bare Mo(110) versus amorphous SiO2 with 4.1 OH per nm², initial uptake of bis(cyclopentadienyl)ruthenium with no inhibitor, precursor at 10 Pa
functional: transition-state theory on r2SCAN+rVV10 (no better than guessing on published processes)
remark: this method missed its lab check on sticking probabilities; first steps on ideal surfaces, not a film's selectivity; one patch of a glass that a learned potential made; the slab has a lower form; this approach missed its lab check on selectivity; uptake on Mo(110) may be too high
orders of magnitude by which uptake on Mo(110) is faster than on SiO2 at 150 °C: 18.2
orders of magnitude by which uptake on Mo(110) is faster than on SiO2 at 250 °C: 14.6
orders of magnitude by which uptake on Mo(110) is faster than on SiO2 at 350 °C: 12.2

rock salt AlN with Si on 18.8% of the cation sites and compensating vacancies on 6.25% of the cation sites, stress-free, one quasi-random Al36Si9N48 cell
functional: HSE06 on r2SCAN+rVV10 geometries
remark: this method missed its lab check
theoretical energy band gap (counting any defect levels): 5.1 eV

solid Ca(diglyme)(C2H12B2N)2 (C2H12B2N has SMILES [BH3-][N+]([BH3-])(C)C), molecular solid crystallizing in Pnma with 4 formula units in the primitive cell
functional: r2SCAN+rVV10//rev-vdW-DF2
remark: the same calculation in rev-vdW-DF2 missed its lab check on differences between like compounds
sublimation energy at 0 K without ZPE: 145.5 kJ mol⁻¹
sublimation enthalpy at 298 K from the static energy with a −2RT correction: 140.5 kJ mol⁻¹

Al atom occupying an Ru site in amorphous Ru46W28N26, site-averaged
functional: PBEsol on r2SCAN geometries
remark: not checked against measurements; a learned potential made the glass; only 1 site gave a value; sites were chosen for an easy hop of the host's atom
vacancy exchange barrier with a neighboring Ru vacancy: 0.55 eV
Q − Q_self for the vacancy hop, with Ru as the self-diffusing atom (barrier difference less binding): -0.21 eV

a-InGaZnO4 model prepared by cooling at 3 K/ps, O atom (bonded to 2 Ga and 2 Zn at 1.87 to 2.13 Å), quenched structure 2, no defects
functional: r2SCAN with semicore states
remark: such values missed their lab check; a learned potential made the glass
¹⁷O NMR quadrupolar coupling parameter C_Q: -2.98 MHz

the gas-phase dissociative ionization e⁻ + Ta(CF3)Cl4 → Ta(CF3)Cl3 + Cl⁺ + 2 e⁻
functional: r2SCAN-D4//ωB97X-D3(BJ)
remark: not checked against measurements
thermochemical threshold at 0 K: 16.92 eV

4H-SiC, boron-on-carbon substitution (B_{C}), 4H polytype, charge state -1, C_3v symmetry
functional: HSE06 at r2SCAN's lattice
interatomic distance d_B–Si from the defect B, averaged over 4 adjacent Si atoms: 1.909 Å

GeH4 adsorbed on Si(100)-(2×1), with one Cl on each dimer atom, coverage 0.85 per nm², intact
functional: RPBE-D3//r2SCAN+rVV10
remark: not checked against measurements
ΔE_ads (negative means binding): -0.15 eV